{"compound": "an O vacancy with added NH near the interface of amorphous Al2O3 on ZnO(11-20)", "system": "0.5 Å into the amorphous Al2O3 from interface 1", "method": "TASK", "remark": "one site in one model; the glass itself may hold the carrier; its depth differs with its charge; the same calculation in HSE06 missed its lab check", "(+2/0) charge transition level above the VBM of ZnO [eV]": 0.20}